V2SeS (Pmmn), (100) surface, 4.8 Å film by PBEsol → calculated band gap 0.00 eV
VF3 (R-3c), Hf substituting for V, 25% Hf by PBE → lattice constant a 5.548 Å, cell length c 13.82 Å, average bond length at the dopant site (6 nearest neighbors) 2.019 Å, relative variation of the volume per atom 13.23 %
PbCdSeTe (R3m) by r2SCAN → lattice constant a 4.330 Å, cell length c 21.19 Å
HfN (hafnium(III) nitride) (P6₃/mmc), (101̄0) face, 5.4 Å slab by SevenNet-0 (machine-learned potential) → surface energy σ 1.85 J m-2
PdAs₂ (palladium diarsenide) (C2/c), (001) face, 8.0 Å slab by HSE06 → calculated band gap 0.00 eV
wurtzite mercury(II) sulfide, (101̄0) face, 10.8 Å slab by r2SCAN+D4 → calculated smallest direct gap 0.709 eV; vs measured: bulk HgS (red HgS, P3121): band gap 2.1 eV
ordered Sn₀.₂₅Si₀.₇₅ (R3m), (112̄0) face, d_slab = 12.2 Å, hydrogen termination by MACE-MPA-0 (machine-learned potential) → surface energy referenced to the bulk and molecular H₂ 0.051 J m-2
SrMg₂ intermetallic (P6₃/mmc), neutral Mg vacancy (V(Mg)) (site 1 of 2), supercell of 36 atoms by LDA → mean radial displacement of the defect's first coordination shell (positive outward) 0.008 Å, maximum change in position of a host atom 0.045 Å